MS2 gives a two-dimensional crystal of SnGeHf2O6 (remark: doubtful: it includes the strain energy of another functional's geometry) an energy of mixing from SnHfO3 and GeHfO3 as such sheets of -0.602 meV/atom.